{"compound": "α-H2Yb", "system": "substitutional Lu on the Yb site, 1 out of 16", "method": "PBEsol", "lattice parameter a [angstrom]": 5.556, "b-axis lattice constant [angstrom]": 3.491, "lattice parameter c [angstrom]": 6.548, "mean dopant–neighbour distance over the 9 closest atoms [angstrom]": 2.186, "change in average atomic volume [%]": -1.072}
{"compound": "rhombohedral CdClHgP", "space_group": "#160", "system": "2D sheet, 2-layer slab", "method": "PET-MAD-S 1.6+D3(BJ) (machine-learned potential)", "cleavage energy [J/m²]": 0.29}
{"compound": "(11-20) trigonal AsGa3PSb surface", "space_group": "#156", "system": "slab thickness = 4.1 Å", "method": "PBE", "calculated minimum vertical band gap [eV]": 1.767}
{"compound": "trigonal CGe3Si2", "space_group": "#156", "system": "neutral O interstitial, 24-atom host supercell", "method": "PBEsol", "density of states within about 0.4 eV of the Fermi energy [states/eV per atom]": 0.118}
{"compound": "(100) monoclinic ordered CoGe0.5Si0.5 surface", "space_group": "#4", "system": "slab thickness = 13.6 Å", "method": "PET-OMat-S (machine-learned potential)", "surface energy per unit area [J/m²]": 1.40}
{"compound": "(110) tetragonal BiO4Ta surface", "space_group": "#141", "system": "slab thickness = 10.6 Å", "method": "HSE06@PBE", "EA [eV]": 4.01}
{"compound": "tetragonal CN2Nb2V", "space_group": "#139", "method": "PBEsol", "density of states within about 0.4 eV of the Fermi energy [states/eV per atom]": 0.564}
{"compound": "InAlN2", "space_group": "P3m1", "system": "(11-20) surface, 8.3 Å film", "method": "PBE", "surface energy per unit area [J/m²]": 1.29}
{"compound": "monoclinic BiO8P2Sb", "space_group": "#6", "method": "PBEsol", "volumetric mass density [g/cc]": 5.361, "average nearest-neighbour interatomic distance [angstrom]": 1.641, "lattice parameter a [angstrom]": 4.720, "b-axis lattice constant [angstrom]": 6.997, "lattice parameter c [angstrom]": 4.921, "β (conventional cell) [°]": 97.19}
{"compound": "TaSn2S3Se3", "space_group": "Cm", "system": "sheet, 1 layer", "method": "PBE+D3(BJ)", "average nearest-neighbour interatomic distance [angstrom]": 2.570, "vertical height h between the lowest and highest atoms [angstrom]": 3.336, "lattice parameter a [angstrom]": 3.612, "b-axis lattice constant [angstrom]": 19.84}
{"compound": "Mo4S3Se4Te", "space_group": "Pm", "system": "As substituting for Se (site 4 of 4), 1 in 8", "method": "PBE", "remark": "doubtful: it includes the strain energy of another functional's geometry", "substitution energy E_sub [eV]": 1.42}
{"compound": "zinc-blende Si0.5Ge0.5", "observed": "Si0.5Ge0.5 (alloy, amorphous): optical gap 1.43 eV (film, hydrogenated a-Si,Ge:H, about 50 at.% Ge, magnetron sputtered, Tauc plot)", "method": "LDA", "calculated E_g [eV]": 0.44}
{"compound": "monoclinic ordered In0.375Ga0.125Al0.5", "space_group": "#6", "method": "LDA", "remark": "doubtful: it includes the strain energy of another functional's geometry", "ΔE_mix vs. Pm GaAl and Pm InAl [meV atom⁻¹]": 8.232}
{"compound": "(110) monoclinic AuCoSb4 surface", "space_group": "#10", "system": "slab thickness = 12.7 Å", "method": "PBE", "density of states within about 0.2 eV of the Fermi energy [states/eV per atom]": 0.376}
{"compound": "trigonal Al2As3In", "space_group": "#156", "system": "neutral missing As atom (next to 3 Al and 1 In), relative to the pure elements, supercell of 54 atoms", "method": "PET-OMat-S (machine-learned potential)", "energy of formation [eV]": 3.27}
{"compound": "SnSiO4", "space_group": "Cmmm", "system": "(010) surface, 12.9 Å film", "method": "PBEsol", "surface energy per unit area [J/m²]": 1.24}
{"compound": "tetragonal CoHfPt6", "space_group": "#123", "method": "PBEsol", "lattice parameter a [angstrom]": 3.919, "lattice parameter c [angstrom]": 7.812}
{"compound": "W", "space_group": "Im-3m", "system": "(111) surface, 21.1 Å film", "observed": "work function 4.39 eV (single crystal, (111) face, Nichols data set)", "method": "r2SCAN+SOC", "electron work function [eV]": 4.27}
{"compound": "tetragonal NiSi2Ti", "space_group": "#123", "method": "PBEsol", "lattice parameter a [angstrom]": 3.773, "lattice parameter c [angstrom]": 3.494}
{"compound": "orthorhombic ordered In0.5Al0.25Ga0.25As0.75Sb0.25", "space_group": "#25", "method": "LDA", "ΔE_mix vs. Pmm2 In2Ga2As3Sb and Pmm2 In2Al2As3Sb [meV atom⁻¹]": -8.669}
{"compound": "rhombohedral Sb2Te3", "space_group": "#166", "system": "neutral missing Te atom (6-fold site), 35-atom supercell, Sb-rich conditions", "method": "optB88-vdW", "remark": "doubtful: it includes the strain energy of another functional's geometry", "energy of formation [eV]": 1.35}
{"compound": "trigonal ordered W0.5Mo0.5N", "space_group": "#156", "method": "PBEsol", "density of states within about 0.4 eV of the Fermi energy [states/eV per atom]": 0.383}
{"compound": "calcite-type InBO3", "space_group": "R-3c", "system": "neutral B vacancy, 40-atom cell", "method": "vdW-DF", "total magnetization of the cell [μ_B]": 3, "largest atomic spin magnetic moment [μ_B]": 0.856}
{"compound": "(0001) β-N4Si3 surface", "system": "slab thickness = 7.3 Å", "observed": "N4Si3 (amorphous): electron affinity 2.1 eV", "method": "PBE+D3(BJ)", "EA [eV]": 3.97}
{"compound": "CoIr2", "space_group": "P-3m1", "system": "(0001) surface, 12.7 Å film", "method": "PW91", "electron work function [eV]": 5.27}
{"compound": "(11-20) trigonal SeTe2Zn3 surface", "space_group": "#156", "system": "slab thickness = 6.3 Å", "method": "HSE06@PBE", "calculated E_g [eV]": 2.41}
{"compound": "monoclinic ordered Cd0.75Hg0.25Se0.5S0.5", "space_group": "#6", "method": "PET-MAD-S 1.6+D3(BJ) (machine-learned potential)", "ΔH_f [eV per atom]": -0.66}
{"compound": "rhombohedral InTe", "space_group": "#160", "system": "2D sheet, 1-layer slab", "method": "HSE06", "EA [eV]": 3.53}
{"compound": "monoclinic ordered Hf0.5Ti0.5O2", "space_group": "#7", "observed": "Hf0.5Ti0.5O2 (Pbcn): density 7.21 g/cm³", "method": "PBE", "volumetric mass density [g/cc]": 7.244, "average nearest-neighbour interatomic distance [angstrom]": 1.923, "lattice parameter a [angstrom]": 4.983, "b-axis lattice constant [angstrom]": 4.995, "lattice parameter c [angstrom]": 5.383, "β (conventional cell) [°]": 96.57}
{"compound": "(100) beta-GaInO3 surface", "system": "slab thickness = 6.4 Å", "observed": "bulk GaInO3 (β-Ga2O3 type, C2/m): band gap 3.3 eV (approximate)", "method": "HSE06@PBE", "remark": "doubtful: differences from other cells or methods may come from unequal k-meshes, smearings or other settings", "calculated minimum vertical band gap [eV]": 3.558}
{"compound": "trigonal ordered In0.5Ga0.5N", "space_group": "#156", "system": "neutral missing In atom, 36-atom host supercell", "method": "PBE", "calculated energy gap between occupied and unoccupied states [eV]": 0.098}
{"compound": "trigonal Hf2N6Nb3W", "space_group": "#156", "system": "neutral W antisite on the Hf site (site 1 of 2), 48-atom host supercell", "method": "PBE", "density of states within about 0.4 eV of the Fermi energy [states/eV per atom]": 0.324}